First-principles data

Compound; Symmetry; System; Theory; Result; observed
Li2CaMgBr4Cl2; P1; -2% axial strain in the [010] direction; HSE06; calculated bandgap energy 5.92 eV; -
HgS; P42/mnm; -; HSE06; formation energy from the elements -0.23 eV atom⁻¹; HgS (phase not stated): formation enthalpy -58.16 kJ/mol (298 K)
YScInN3; P2/m; -; HISS; calculated smallest valence-to-conduction band gap at the same k-point 2.936 eV; -
LiHgBiF6; P3; -0.5% axial strain in the [0001] direction; PBEsol; "ΔE vs. the undeformed cell 0.075 meV per atom; σ (uniaxial, tension positive) -0.395 GPa"; -
BeZnSi2As4; I-4; -; r2SCAN+SOC; formation energy from the elements -0.28 eV atom⁻¹; -
YGa3Al2; P-3m1; -; WC; mean atomic volume 18.4 Å³/atom; -
LiZnSb; F-43m; -; PBEsol; mean atomic volume 20.7 Å³/atom; -
Be2PN3; Cmc21; 2.5 GPa; r2SCAN; "longest P bond length in the first coordination shell 1.697 Å; volume change -1.053 %"; -